DFT (r2SCAN) gives triclinic Tl3B3Se10 in P-1 a distance to the next valence band of 0.09 eV.

DFT (r2SCAN) predicts that orthorhombic Dy3Rh3Ga8 in Immm has a colour CIELAB (L*) of 77, a colour CIELAB (a*) of 2, a colour CIELAB (b*) of 1 and a colour CIELAB (C*) of 2.

DFT (r2SCAN) gives cubic Sc3ZnC in Pm-3m an electrons per atom (filled shells, Sc 3d) of 1.8, a band centre from the Fermi level (filled shells, Sc 3d) of -1.57 eV, an electrons per atom (filled shells, Zn 3d) of 9.9, a band centre from the Fermi level (filled shells, Zn 3d) of -6.54 eV, an electrons per atom (filled shells, C 2p) of 3.6 and a band centre from the Fermi level (filled shells, C 2p) of -2.37 eV.

r2SCAN+rVV10 predicts that orthorhombic Sr4BiNTe in Cmcm has a bulk over shear modulus of 1.54, a longitudinal sound speed of 3.84 km/s, a transverse sound speed of 2.26 km/s, a mean sound speed of 2.51 km/s, a Debye temperature of 236 K and a minimum lattice thermal conductivity of 0.47 W/(m K).

DFT (r2SCAN) gives monoclinic MgPt2Zn6 in C2/m an absorption of a small sphere in water (400 to 700 nm) of 16 μm²/μm³ and an absorption of a small sphere in water (700 to 1350 nm) of 3.9 μm²/μm³.

r2SCAN+rVV10 gives monoclinic NaPb2NpBr8 in P2/m a volume of 34.7 Å³/atom.

r2SCAN+rVV10 predicts that TlCuSbSe3 in P21/m has a plasma frequency of 2.10 eV, a rms Fermi velocity of 3.31 ×10⁵ m/s, a resistivity times mean free path of 38.8 ×10⁻¹⁶ Ω m², a lowest plasma frequency of 1.22 eV, a highest plasma frequency of 2.65 eV and a resistivity times mean free path along best axis of 25.8 ×10⁻¹⁶ Ω m².

DFT (r2SCAN) gives cubic PdPtCu4 in F-43m a calculated band gap of 0.00 eV.

r2SCAN+rVV10 predicts that hexagonal La3Se5 in P63/mcm has a nearest neighbours (La–Se) of 2.99 Å and a nearest neighbours (Se–Se) of 2.99 Å.

DFT (r2SCAN) predicts that Mg6NiIn3 in Pnnm has a calculated band gap of 0.00 eV.

DFT (r2SCAN) predicts that orthorhombic Ac2(CN2)NI in Cmmm has a hole mass (along c) of 0.75 m_e, a hole mass (along b) of 3.8 m_e and a hole mass (along a) of 6.7 m_e.

r2SCAN+rVV10 predicts that triclinic BaYMnSe4 in P-1 has an electron mass (along a) of 0.11 m_e, an electron mass (at 4° from b) of 6.4 m_e and an electron mass (at 3° from the normal to the ab plane) of 43 m_e.

DFT (r2SCAN) gives hexagonal Y3NiAg2In3 in P-62m a colour CIELAB (L*) of 77, a colour CIELAB (a*) of 3, a colour CIELAB (b*) of 6 and a colour CIELAB (C*) of 7.

DFT (r2SCAN) gives tetragonal RhPt6Cu2 in P42/mnm an energy of formation of -0.08 eV/atom.

DFT (r2SCAN) gives hexagonal Mn3Ni3As2P in P-62m a resistivity times mean free path along worst axis of 40.0 ×10⁻¹⁶ Ω m².

DFT (r2SCAN) predicts that Tl6PoO12 in R-3 has an electrons per atom (filled shells, Tl 6s) of 0.8, a band centre from the Fermi level (filled shells, Tl 6s) of -5.01 eV, an electrons per atom (filled shells, Tl 6p) of 0.7, a band centre from the Fermi level (filled shells, Tl 6p) of -2.68 eV, an electrons per atom (filled shells, Po 6p) of 1.4 and a band centre from the Fermi level (filled shells, Po 6p) of -4.38 eV.

r2SCAN+rVV10 predicts that rhombohedral La2PTe in R3m has a mean Bader basin volume (La) of 24.1 Å³, a mean Bader basin volume (P) of 32.4 Å³ and a mean Bader basin volume (Te) of 42.2 Å³.

DFT (r2SCAN) predicts that monoclinic MnIn2Cr2S6 in C2/m (remark: metallic, and in good metals electrons carry most of the heat) has a bulk over shear modulus of 1.80, a longitudinal sound speed of 5.17 km/s, a transverse sound speed of 2.92 km/s, a mean sound speed of 3.25 km/s, a Debye temperature of 360 K and a minimum lattice thermal conductivity of 0.85 W/(m K).

DFT (r2SCAN) gives DyMo6S8 Chevrel phase (remark: metallic, and in good metals electrons carry most of the heat) a bulk over shear modulus of 2.02, a longitudinal sound speed of 5.14 km/s, a transverse sound speed of 2.81 km/s, a mean sound speed of 3.13 km/s, a Debye temperature of 355 K and a minimum lattice thermal conductivity of 0.87 W/(m K).

r2SCAN+rVV10 shifted to the HSE06 gap predicts that Ho2NBrCl2 in C2/m has a refractive index at long wavelengths of 2.04, an electronic permittivity of 4.16, a refractive index at 589 nm of 2.09, a birefringence at long wavelengths of 0.052, a birefringence at 589 nm of 0.060 and a Abbe number of 26.

r2SCAN shifted to the HSE06 gap predicts that trigonal DyYO2(CN2) in P3m1 has a refractive index at 589 nm (across c) of 1.86 and a refractive index at 589 nm (along c) of 2.21.

r2SCAN+rVV10 gives monoclinic La6P3TeSe2 in C2/m a states at the Fermi level of 0.40 per eV per atom.

hybrid DFT (HSE06) gives trigonal SrRh2P2 in P3221 a calculated least direct gap of 0.60 eV, a calculated band gap with spin-orbit coupling of 0.41 eV and a calculated least direct gap with spin-orbit coupling of 0.56 eV.

r2SCAN+rVV10 gives TlLaSiSe4 in P21 an electrons per atom (filled shells, Si 3p) of 2.3, an electrons per atom (filled shells, Se 4p) of 4.5 and a band centre from the valence band top (filled shells, Se 4p) of -1.82 eV.

DFT (r2SCAN) predicts that orthorhombic DyPt2Si in Pnma has a plasma frequency of 2.77 eV, a rms Fermi velocity of 3.72 ×10⁵ m/s, a resistivity times mean free path of 25.5 ×10⁻¹⁶ Ω m², a lowest plasma frequency of 2.31 eV, a highest plasma frequency of 3.01 eV and a resistivity times mean free path along best axis of 21.8 ×10⁻¹⁶ Ω m².

r2SCAN+rVV10 predicts that triclinic C3H9Li2NO7S in P-1 has a hole mass (at 7° from a) of 22 m_e.

DFT (r2SCAN) predicts that monoclinic Ca2Cu2Zn3 in C2/m has an elastic constant (C44) of 54.5 GPa, an elastic constant (C55) of 24.9 GPa, an elastic constant (C66) of 24.2 GPa, an elastic constant (C15) of -4.5 GPa, an elastic constant (C25) of 6.8 GPa and an elastic constant (C35) of 11.7 GPa.

DFT (r2SCAN) predicts that monoclinic Ir3Te4Se2 in C2/m (remark: metallic, and in good metals electrons carry most of the heat) has a bulk over shear modulus of 1.80, a longitudinal sound speed of 4.19 km/s, a transverse sound speed of 2.37 km/s, a mean sound speed of 2.63 km/s, a Debye temperature of 277 K and a minimum lattice thermal conductivity of 0.62 W/(m K).

r2SCAN+rVV10 predicts that monoclinic FeTa2S6 in Cm has a hole density of states mass of 6.2 m_e, an effective density of valence states at 300 K of 3.9e+20 per cm³ and a distance to the next valence band of 0.00 eV.

DFT (r2SCAN) predicts that HfZrBiP in P63mc has a reflectance (450 nm) of 44 %, a reflectance (550 nm) of 46 %, a reflectance (633 nm) of 47 % and a reflectance (650 nm) of 47 %.

DFT (r2SCAN) gives Ni2CuSi4 in R-3m a quadrupole coupling size (Cu) of 33.4 MHz and a highest NQR line (Cu) of 16.7 MHz.

DFT (r2SCAN) gives MnRh3Zn2 in Cmmm a states at the Fermi level per eV per atom of its element (Mn 3d) of 0.44, a states at the Fermi level per eV per atom of its element (Rh 4d) of 0.66 and a states at the Fermi level per eV per atom of its element (Zn 3d) of 0.019.